DFT results

Calculations on a shorted capacitor of polar (Pca21) Hf0.5Zr0.5O2 (001) between O-ended IrO2(100) electrodes (8 cation planes thick, ordered alloy, rutile IrO2 strained to fit the film, abrupt single-domain model, polarization counted from cubic fluorite, with 1/2 O removed and 1/2 F added for each outermost cation at its top interface, polarized toward the top interface, at the interface that the polarization points toward) with r2SCAN+rVV10 (remark: not checked against measurements; an electrode reconstructed; the film became distorted at an interface; the film reconstructed here) yield an areal density of O(film)–Ir(electrode) contacts of 3.8 per nm², a minimum O(film)–Ir(electrode) interatomic distance d$_{min}$ of 2.03 angstrom, an interatomic distance averaged over O(film)···Ir(electrode) contacts of 2.04 angstrom, an areal density of Hf(film)–O(electrode) contacts of 6.3 per nm², a minimum Hf(film)–O(electrode) interatomic distance d$_{min}$ of 2.07 angstrom and an interatomic distance averaged over Hf(film)···O(electrode) contacts of 2.12 angstrom.